Computed values

compound, space group, system, method, remark, result
interstitial H in amorphous InGaZnO4, -, mean over sites, HISS, "a learned potential made the glass; leaves out levels buried in the valence band, so may be too shallow", "filled Kohn-Sham level of H relative to the conduction band minimum, charge -1 -2.86 eV"
the aqueous cleavage of the Sn-O bond of Sn(OH)3-OSn(OH)3 (a cluster model of SnO2) by HF2⁻, -, "no further explicit waters, etchant at 1 mol/L, a path on which the metal first binds the new group", ωB97M-V/SMD//B3LYP-D4, "this method missed its lab check; the change with temperature is unreliable; the metal has fewer neighbors than in many solids, so may react far more easily than its film; the metal may hold too few waters; with so few waters the separated reactants lie too high, so the etchant seems too reactive; ωB97M-V's barriers on metals are below measured ones; forms with a further bridge, which can be much lower, were left out", "free energy of activation ΔG_act (80 °C, max. rise from reactants or any prior minimum, even off-path) 111.7 kJ/mol; log10 of the pseudo-first-order Eyring rate constant per bond in s⁻¹ at 80 °C and 1 mol/L etchant -3.7"
(21-30)-plane 180° domain wall of wz-GaN, -, "IDB* wall with one kink per 2.5 unit cells, moving by kink propagation, +5% biaxial strain in the basal plane", HSE06 on r²SCAN+rVV10 geometries, not checked against measurements; small changes of the gap are unreliable, "calculated band gap (of a single domain, on the supercell's k-mesh) 2.51 eV; calculated band gap (with the walls, on the supercell's k-mesh) 2.48 eV; VBM position relative to the single-domain VBM 0.02 eV; ΔE_CBM (vs. single domain) 0.00 eV"
gas-phase ligand exchange MoH2Cp2 + Al(CH3)3 → MoH2(CH3)Cp + Al(CH3)2Cp, -, -, ωB97M-V//ωB97X-D3(BJ), not checked against measurements, "enthalpy change from reactants to products at 298 K 237.8 kJ/mol; reaction Gibbs free energy (T = 100 °C, p = 1 bar) 220.5 kJ/mol; reaction Gibbs free energy (T = 200 °C, p = 1 bar) 215.4 kJ/mol; reaction Gibbs free energy (T = 300 °C, p = 1 bar) 210.2 kJ/mol; reaction Gibbs free energy (T = 400 °C, p = 1 bar) 204.9 kJ/mol"
monoclinic zirconium oxide, -, "Zr-site Os, ground-state configuration in each charge state", DD-r²SCAN, the supercell may bias an open shell's anisotropy; not checked against measurements, "lowest diagonal component of the elastic dipole tensor in its principal axes, for charge state +1 and a Fermi level at the valence band edge (positive if it swells the crystal) -12.8 eV; middle eigenvalue of the elastic dipole tensor, charge state +1, EF at the valence band maximum (positive for lattice expansion) -2.4 eV; P_max(q = +1, EF = E_VBM), largest eigenvalue of the elastic dipole tensor (positive = expansion) 4.6 eV"
"bare CoSi2(111), ending in a Si-Co-Si trilayer", -, "surface Co atom (bonded to 7 Si, and to Zn of the adsorbate; 0.6 Å below the adsorbate-free surface's top heavy atom) beside reacted ZnMe2 (split into CH3Zn (on Co) and CH3 (on Si)), coverage 0.91 per nm²", r²SCAN on r²SCAN+rVV10 geometries, other products may be lower, "net Bader charge of the cobalt atom in the ground state -1.18 e; final-state Bader charge of Co, including the core-hole charge -0.86 e"
chlorine-terminated m-HfO2(-111) with a Cl surface density of 9.2 nm⁻², -, "reaction Hf* + 4 Cl* + 2 HCOOH(g) → Hf vacancy + HfCl2(HCOO)2(g) + 2 HCl(g) at a top Hf atom (originally bonded to 4 O and 3 Cl), surface unit cell of 1.31 nm²", RPBE//r²SCAN+rVV10, r2SCAN+rVV10 missed its lab check on which materials etch; includes the strain of a crowded layer; may include a rearrangement of the surface, energy of the overall reaction per atom removed -1.98 eV
the reaction SiH2F2* → SiH2F* + F* on Si-terminated tetragonal WSi2(112), -, -, harmonic transition-state theory on optB88-vdW//rev-vdW-DF2, the same calculation in rev-vdW-DF2 missed its lab check on barriers, "log10(kf/s⁻¹) at 200 °C 4.7; log10(kf/s⁻¹) at 300 °C 5.8; log10(kf/s⁻¹) at 400 °C 6.6; log10(k_rev/s⁻¹) at 300 °C, per site at unit coverages -1.9; log10 of the reaction probability per gas-surface collision at 300 °C -6.9"
PtF6–purge–SiHCl3–purge–H2–purge sequence for thermal ALD of PtSi on the Si-terminated PtSi(011) substrate (lattice constants b < a < c), -, "doses: 10 Pa for 2 s then 100 Pa for 10 s then 100 Pa for 10 s, with 5 s purges", a mean-field microkinetic model on RPBE//rev-vdW-DF2 (worse than guessing on published processes), "this model missed its lab check; saturation is unsure, as dense layers rebuild the surface; no growth of PtSi; that may be false, as this functional puts deposition too far uphill; not yet steady", "net GPC (Pt, 300 °C) -0.0071 atoms/nm²; net GPC (Si, 300 °C) -0.0072 atoms/nm²"
"thermal ALD, film: NbSi2, starting surface: NbSi2(10-12), Si-terminated, pulse sequence: NbI5, SiH4", -, "doses: 10 Pa for 2 s then 100 Pa for 10 s, with 5 s purges", a mean-field microkinetic model on optB88-vdW//rev-vdW-DF2 (worse than guessing on published processes), "this model missed its lab check; saturation is unsure, as dense layers rebuild the surface; a dose's limit may be the assumed depth at some temperatures; near this end, the outcome rests on a by-product's vapour pressure, which is very unsure", T_max of the ALD window (temperature scan from 50 to 400 °C) 175 °C
dissociative electron attachment to gas-phase TaHCl3 yielding TaHCl2⁻ + Cl, -, -, PBE0-D3(BJ)//ωB97X-D3(BJ), not checked against measurements; a ground state's spin is unsure, thermochemical onset at 0 K 3.44 eV
HF-induced splitting of Hf(OH)3-OHf(OH)3 (HfO2 model cluster) at its Hf–O bond under aqueous conditions, -, "3 additional explicit waters, etchant concentration 1 mol/L, via initial coordination of the entering group to the metal", r²SCAN-D4/SMD//B3LYP-D4, "this method missed its lab check; includes the metal's uptake of water; the metal may hold too few waters; forms with a further bridge, which can be much lower, were left out", "Gibbs free energy of the reactant complex relative to the separated reactants at 25 °C -83.0 kJ/mol; activation free energy from the separated reactants to the first transition state (Hf–F bond formation) at 25 °C -67.1 kJ/mol; Gibbs energy with respect to the infinitely separated reactants of the intermediate with the bond intact and a new group other than water coordinated to the metal at 25 °C -141.2 kJ/mol; ΔG(TS2, Hf–O cleavage + H transfer) vs. separated reactants at 25 °C -90.7 kJ/mol; Gibbs free energy of the product complex relative to the separated reactants at 25 °C -104.8 kJ/mol"
4H-SiC(000-1) with single-bilayer steps and hydrogen passivation everywhere but the reaction site, -, "reaction AlCl3(g) → AlCl2* + Cl* (dissociative adsorption; AlCl2 goes to the Si atom and Cl to the C atom) at an atom of a step's edge and a top atom bonded to it (bare Si and bare C), surface cell area 2.62 nm²", RPBE//r²SCAN+rVV10, not checked against measurements, "adsorption energy before reaction, E(adsorbed) − E(separated) -2.16 eV; energy of reaction, from isolated reactants to product -0.09 eV"
initially unpassivated NiAl(110) with chlorine adsorbed to an areal density of 4.3 atoms/nm², -, surface unit cell of 0.92 nm², r²SCAN+rVV10, -, broken back-bond count per simulation cell 0.0
MoP, P-6m2, "free-standing 1.75 nm thick (0001) film, 11 atomic layers, both faces Mo-terminated, with 5.5 F atoms/nm² adsorbed in an ordered layer on the top face, 300 K, current along [1-100]", PBEsol on rescaled r²SCAN geometries, not checked against measurements, ballistic conductance per unit width for a Fermi level shift of -0.2 eV 14.8 G₀/nm; ballistic conductance per unit width for a Fermi level shift of -0.1 eV 13.6 G₀/nm; ballistic conductance per unit width for a Fermi level shift of +0.1 eV 13.7 G₀/nm; ballistic conductance per unit width for a Fermi level shift of +0.2 eV 13.0 G₀/nm
(101)-oriented alpha-cristobalite SiO2 with 4.9 Q3 Si-OH surface sites per nm², -, "gain peak (mostly the O-H stretch of hydrogen-bonded OH bonded to Si; the lower in wavenumber of 2 such) in the infrared difference spectrum (after less before, reacting groups only, field normal to the surface, 20 cm-1 line width) of the step O-H* + HfCp(NMe2)3 → O-Hf(C5H5)(NMe2)2* + HNMe2, 1.6 nm² supercell", r²SCAN+rVV10, such values missed their lab check in r2SCAN+rVV10; the product may have lower forms, harmonic wavenumber 2596 cm⁻¹
Pca2₁ Hf0.5Zr0.5O2 with Gd on 12.5% and Nb on 12.5% of the cation sites, -, "zero stress, single Hf12Zr12Gd4Nb4O64 SQS, single domain, axis 1 ∥ long axis, axis 3 ∥ P (fluorite reference)", HSE06 hybrid DFT, not checked against measurements, piezoelectric coefficient e33 -2.39 C/m2; piezoelectric coefficient e31 -3.82 C/m2; piezoelectric coefficient e32 -2.56 C/m2; piezoelectric coefficient e15 -0.56 C/m2; piezoelectric coefficient e24 0.65 C/m2
"fcc-Rh(111)/rs-TaN(111)/fcc-Rh(111) with an Ta-terminated, 3-atomic-layer TaN film", -, "bottom/middle/top, surface cell ratio 4:3:4, ε_max = 0.1%, in-plane rotation of close-packed rows between adjacent crystals 30° (lower interface), 30° (upper interface), twin-related leads", LAK + Landauer transport, the same calculation in r2SCAN missed its lab check on sharp joins of pure metals; an idealized interface, resistance-area product 1.04 fΩ m²; mean electron reflection probability 69.8 %; Landauer conductance divided by cross-sectional area 0.6723 ×10¹⁵ S/m²
Cl substituting for Ru at the Σ9 (221)[1-10] symmetric tilt grain boundary in CsCl-type RuAl, -, 1.25 solute atoms per nm², PBEsol + Landauer transport, the same calculation in r2SCAN missed its lab check on pure metals' clean boundaries; may not be converged, ΔγGB (specific resistance change from the clean GB) 0.29 fΩ m²; resistance-area product 1.11 fΩ m²; mean electron reflection probability 60.4 %; Landauer conductance divided by cross-sectional area 0.5449 ×10¹⁵ S/m²
SiHCl2/W(110) adsorption system, -, -, rev-vdW-DF2, "this method missed its lab check; some starts fell apart, so it may be short-lived", "formation energy taking HCl(g), SiH4(g) and H2(g) as reference states -3.83 eV"
wurtzite AlN with La on 16.7% of the cation sites, -, "(0001) film at -3% biaxial strain, one quasi-random Al40La8N48 cell", DFT (PBEsol), not checked against measurements, a 3.153 Å; cell length c 5.299 Å
adlayer of tmeda on Ni/Si-terminated NiSi(010) (axes b < a < c), -, "1.16 nm² cell, tmeda: tetramethylethylenediamine", rev-vdW-DF2, a wider cell binds a lone adsorbate more strongly, "eΦ at an adsorbate coverage of 0.9 per nm² 3.04 eV; q_Bader per adsorbate (average, 0.9 nm⁻²) -0.04 e"
amorphous TiO2 with 4.1 OH per nm², -, "reaction O-H* + Ru(EtCp)2 → O-Ru(EtCp)* + EtCpH (Ru(EtCp)2 = bis(ethylcyclopentadienyl)ruthenium) at a full inhibitor layer of acetic acid (bound by AcOH + OH* → C2H3O2* + H2O; 4.1 per nm²), less one molecule per cell,, 1.46 nm² cell", HSE06-D3(BJ)//r²SCAN+rVV10, not checked against measurements; one patch of a glass that a learned potential made, energy change of reaction from isolated reactants to adsorbed products -0.18 eV
bixbyite (Ia-3) In2O3 with a hydroxylated (111) face carrying bridging OH at an areal density of 3.4 nm⁻², -, "S atom (in C2H5S; bonded to C, and to 2 In of the surface) of the adsorbed product of the step OH* + EtSH → SEt* + H2O, coverage = 0.56/nm2", HSE06 ΔSCF on r²SCAN+rVV10 geometries, "its lab check passed, but had no case like this; the product may have lower forms", sulfur 2p3/2 ionisation energy referred to the adsorbate-free surface's vacuum level after calibration against a single measured line 166.14 eV
amorphous In-Ga-Zn oxide (In:Ga:Zn = 1:3:6), -, "Zn atom (bonded to 4 O; 3.81 Å from the defect) at an O vacancy holding two H (charge 0; as two H on metals; the missing O was bonded to 1 Ga and 3 Zn; nearest metals Zn at 2.0 Å, Zn at 2.1 Å, Ga at 2.6 Å, Zn at 2.8 Å and Zn at 3.3 Å)", r2SCAN meta-GGA, such values missed their lab check; a learned potential made the glass, C_Q(⁶⁷Zn) -31.2 MHz; quadrupolar asymmetry parameter ηQ 0.76
polar orthorhombic (Pca21) Hf0.5Zr0.5O2 with Gd on 12.5% of the cation sites and compensating vacancies on 3.12% of the O sites, -, "stress-free, one quasi-random Hf14Zr14Gd4O62 cell", r2SCAN meta-GGA, not checked against measurements, a 5.285 Å; lattice parameter b 5.098 Å; cell length c 5.150 Å
Ge on Ga's site in free-standing monolayer GaTe, -, -, r²SCAN+rVV10, such values missed their lab check, charge-state transition level (+1/0) referenced to the VBM 1.09 eV; charge-state transition level (+1/0) under the CBM 0.75 eV; ε(+1/0) vs. vacuum -4.44 eV; charge-state transition level (0/-1) referenced to the VBM 1.63 eV; charge-state transition level (0/-1) under the CBM 0.22 eV; ε(0/-1) vs. vacuum -3.91 eV
dissociation of adsorbed CH3CCHC(C)O into adsorbed CH3CCHCC and O on Mo(321), -, -, harmonic transition-state theory on rev-vdW-DF2, this method missed its lab check on barriers, "log10(kf/s⁻¹) at 200 °C 7.3; log10(kf/s⁻¹) at 300 °C 8.3; log10(kf/s⁻¹) at 400 °C 9.1; log10(k_rev/s⁻¹) at 300 °C, per site at unit coverages -5.8"
diamond cubic Si, Fd-3m, "Au on Si's site next to N on Si's site, charge +1, spin 1/2, about C1 symmetry, nucleus: Si with 4 Si at 2.35 to 2.36 Å, 7.84 Å from the atom with the most spin", HSE06 hybrid DFT, the isotropic part lacks core polarization, eigenvalue of A(²⁹Si) closest to zero -10.3 MHz; ²⁹Si principal hyperfine coupling constant (intermediate in magnitude) -11.0 MHz; ²⁹Si principal hyperfine coupling constant of largest magnitude -23.5 MHz
reaction Rh(acac)(CO)2* → Rh(acac)(CO)* + CO* on Rh(111) precovered with 10.2 Si per nm², -, "1.57 nm² cell, acac: acetylacetonate", harmonic transition-state theory on optB88-vdW//rev-vdW-DF2, "the same calculation in rev-vdW-DF2 missed its lab check on clean surfaces' barriers; may be too fast, as any rise to the separated fragments isn't counted", log10(kf/s⁻¹) at 200 °C 4.9; log10(kf/s⁻¹) at 300 °C 6.3; log10(kf/s⁻¹) at 400 °C 7.4; log10 of the reaction probability per gas-surface collision at 300 °C 0.0
"the aqueous cleavage of the Si-Si bond of SiHF-Si on an edge of a ten-atom cage cut from silicon and capped with H, as on a (100) face (a cluster model of silicon) by OH⁻", -, "3 further explicit waters, etchant at 1 mol/L, associative path", ωB97M-V/C-PCM//B3LYP-D4, "this method missed its lab check; rough, as its top isn't a saddle", ΔG‡ at 25 °C (maximum rise in G from the reactants or any prior minimum) 38.6 kJ/mol; log10 of the pseudo-first-order Eyring rate constant per bond in s⁻¹ at 25 °C and 1 mol/L etchant 6.0
extra Mo atom in organosilicate glass (SiCOH) with one methyl group to each Si, -, "charge state 0, averaged over the lowest-energy site in each cell", r2SCAN meta-GGA, the glass is a bond-switching model, "Bader effective charge of Mo, positive for electron loss 1.02 e; total magnetization 4 μ_B"